Simulation summary

Crystal	Space group	Theory	Result
intermetallic NiPdZn2	P4/mmm	DFT-r2SCAN	calculated band gap 0.00 eV
rubidium cobalt arsenide (RbCo2As2)	I4/mmm	DFT-PBEsol	phonon-limited resistivity at 300 K 23.0 μΩ cm